Calculations on InAs (F-43m) (in tension along [210], other stresses relaxed) with r²SCAN yield a tensile stress (true) at 1% extension of 0.65 GPa, a tensile stress (true) at 2.5% extension of 1.63 GPa, a tensile stress (true) at 5% extension of 3.24 GPa, a tensile stress (true) at 7.5% extension of 4.76 GPa, a tensile stress (true) at 10% extension of 6.16 GPa and a tensile stress (true) at 12.5% extension of 7.39 GPa.
With GGA-PBEsol, we obtain for Mo3Al (Pm-3n, no. 223) (Cr3Si-type phase, stretched in the [100] direction under uniaxial stress conditions) a tensile stress (true) at 15% extension of 36.4 GPa and a tensile stress (true) at 17.5% extension of 38.6 GPa.
With r²SCAN, we obtain for CdS (P63mc, no. 186) (hexagonal wurtzite, tensile loading parallel to [10-10], cell otherwise free to deform) a tensile stress (true) at 1% extension of 0.49 GPa, a tensile stress (true) at 2.5% extension of 1.27 GPa, a tensile stress (true) at 5% extension of 2.60 GPa, a tensile stress (true) at 7.5% extension of 3.98 GPa, a tensile stress (true) at 10% extension of 5.35 GPa and a tensile stress (true) at 12.5% extension of 6.69 GPa.
Calculations on Al3Sc (Pm-3m, no. 221) (L1_2 structure, at 8 GPa hydrostatic pressure, uniaxial tension along [111], other stresses relaxed, stress and strain measured from the pressurized state) with r²SCAN yield a tensile stress (true) at 1% extension of 2.49 GPa, a tensile stress (true) at 2.5% extension of 5.86 GPa, a tensile stress (true) at 5% extension of 10.7 GPa, a tensile stress (true) at 7.5% extension of 14.7 GPa, a tensile stress (true) at 10% extension of 18.0 GPa and a tensile stress (true) at 12.5% extension of 20.8 GPa.
With r²SCAN, we obtain for ZrN (Fm-3m) (in tension along [221], other stresses relaxed) a tensile stress (true) at 30% extension of 49.5 GPa, a tensile stress (true) at 32.5% extension of 49.3 GPa, a tensile stress (true) at 35% extension of 48.9 GPa and a tensile stress (true) at 37.5% extension of 48.2 GPa.
With GGA-PBEsol, we obtain for an ordered alloy with Be substituting for 1 of 16 Ge atoms in Ge (Fd-3m, no. 227) (R3m Ge15Be cell, zero net charge, [111] tensile loading, transverse and shear stresses relaxed) a tensile stress (true) at 1% extension of 1.12 GPa, a tensile stress (true) at 2.5% extension of 2.68 GPa, a tensile stress (true) at 5% extension of 4.93 GPa, a tensile stress (true) at 7.5% extension of 7.24 GPa, a tensile stress (true) at 10% extension of 9.54 GPa and a tensile stress (true) at 12.5% extension of 11.4 GPa.
Calculations on BAs (F-43m, no. 216) ([100] tensile test at a constant confining pressure of 8 GPa, other stresses relaxed, stress and strain measured from the hydrostatically compressed state) with GGA-PBEsol yield a tensile stress (true) at 15% extension of 39.6 GPa, a tensile stress (true) at 17.5% extension of 45.1 GPa, a tensile stress (true) at 20% extension of 50.1 GPa, a tensile stress (true) at 22.5% extension of 54.3 GPa, a tensile stress (true) at 25% extension of 57.0 GPa and a tensile stress (true) at 27.5% extension of 58.9 GPa.
With RPBE, we obtain for GeTe (R3m, no. 160) (polar rhombohedral structure, uniaxial tension along [2-1-10], other stresses relaxed) (remark: past the first instability in r2SCAN) a tensile stress (true) at 5% extension of 2.66 GPa, a tensile stress (true) at 7.5% extension of 3.84 GPa, a tensile stress (true) at 10% extension of 4.86 GPa, a tensile stress (true) at 12.5% extension of 5.64 GPa, a tensile stress (true) at 15% extension of 6.12 GPa and a tensile stress (true) at 17.5% extension of 6.49 GPa.